Compound; Space group; Case; Method; Remark; Result
NpSi2 (neptunium disilicide); C2/c, No. 15; -; rVV10; -; "DOS near EF (about ±0.4 eV) 1.453 states/eV per atom; maximum site-projected spin moment 3.303 μB"
TiCo6Ge6; P6/mmm, No. 191; ε_[0001] = -1.5%, uniaxial; vdW-DF; -; "DOS near EF (about ±0.4 eV) 0.891 states/eV per atom; ΔE vs. the undeformed cell 2.164 meV/atom; uniaxial stress σ (positive in tension) -3.820 GPa"
Sr4PdCuZn2; P-62m; -; HSE06 hybrid DFT; doubtful; DOS near EF (about ±0.4 eV) 0.603 states/eV per atom
CoN2; P21/c; on the lattice of IrN2; DFT (PBEsol); -; "DOS near EF (about ±0.4 eV) 0.562 states/eV per atom; spin polarisation in the vicinity of the Fermi level -22.34 %; maximum site-projected spin moment 0.649 μB"
CaAgZnSi2; F222, No. 22; F222 ordering; HSE06 hybrid DFT; -; DOS near EF (about ±0.4 eV) 0.172 states/eV per atom
MgZrCoRh; P-42m; on the lattice of MgZrRuRh; HSEsol+SOC; -; DOS near EF (about ±0.4 eV) 0.272 states/eV per atom
ReMo3SSe7; Pm, No. 6; -; vdW-DF2; -; DOS near EF (about ±0.4 eV) 0.346 states/eV per atom
AgSbH6; P4/mmm, No. 123; P4/mmm-type order, 67% pairs of dissimilar atoms; DFT (PBEsol); -; "DOS near EF (about ±0.4 eV) 0.138 states/eV per atom; ΔE vs. Fm-3m order 30.33 meV/atom"
La4CuO7; C2/m, No. 12; ε_[100] = -1.6%, uniaxial; r2SCAN meta-GGA; -; "DOS near EF (about ±0.4 eV) 0.062 states/eV per atom; ΔE vs. the undeformed cell 1.686 meV/atom; uniaxial stress σ (positive in tension) -2.187 GPa"
Y3Sc2SiTe5; C2/m; -1.6% biaxial strain in the (010) plane; N12; -; DOS near EF (about ±0.4 eV) 0.302 states/eV per atom
FeIr2Zn; P4/mmm, No. 123; +3% equibiaxial strain in (001); r2SCAN+SOC; -; "DOS near EF (about ±0.4 eV) 0.706 states/eV per atom; maximum site-projected spin moment 3.068 μB; maximum on-site orbital magnetic moment (absolute value) 0.090 μB"
Ba2InTe4; P21/m; +3% biaxial strain in the (001) plane; r2SCAN meta-GGA; -; "DOS near EF (about ±0.4 eV) 0.106 states/eV per atom; ΔE vs. the undeformed cell 10.47 meV/atom; mean biaxial stress (tension positive) 1.438 GPa"
Y4Pt4GaSn; P4/mbm; -; OFR2; -; DOS near EF (about ±0.4 eV) 0.564 states/eV per atom
MnRu2As; P4/mmm; spins parallel; r2SCAN meta-GGA; -; "DOS near EF (about ±0.4 eV) 0.516 states/eV per atom; spin polarisation in the vicinity of the Fermi level 67.13 %; maximum site-projected spin moment 3.553 μB"
NbMoSe4; R3m, No. 160; external pressure of 4 GPa; GFN1-xTB (tight binding); -; DOS near EF (about ±0.4 eV) 0.533 states/eV per atom
LaY5Sb6; C2/m, No. 12; -; HSE06 hybrid DFT; -; DOS near EF (about ±0.4 eV) 0.101 states/eV per atom